DFT results

Calculations on orthorhombic AuKNa2O2 (Pnnm, orthorhombic) with r²SCAN yield a hole mass (along c) of 7.0 m_e, a hole mass (along a) of 12 m_e and a hole mass (along b) of 34 m_e.
With r²SCAN, we obtain for orthorhombic Hf3Se (Cmcm, orthorhombic) a mean Bader basin volume (Hf) of 19.3 Å³ and a mean Bader basin volume (Se) of 22.1 Å³.
With r²SCAN, we obtain for tetragonal Al4CoSi2Y2 (I4/mmm, tetragonal) a states at the Fermi level per eV per atom of its element (Y 4d) of 0.47, a states at the Fermi level per eV per atom of its element (Co 3d) of 0.29, a states at the Fermi level per eV per atom of its element (Al 3p) of 0.089 and a states at the Fermi level per eV per atom of its element (Si 3p) of 0.10.
With r²SCAN, we obtain for orthorhombic Cu4Ge4Sc3 (Immm, orthorhombic) a plasma frequency of 3.14 eV, a rms Fermi velocity of 5.58 ×10⁵ m/s, a resistivity times mean free path of 29.8 ×10⁻¹⁶ Ω m², a lowest plasma frequency of 2.36 eV, a highest plasma frequency of 3.80 eV and a resistivity times mean free path along best axis of 22.8 ×10⁻¹⁶ Ω m².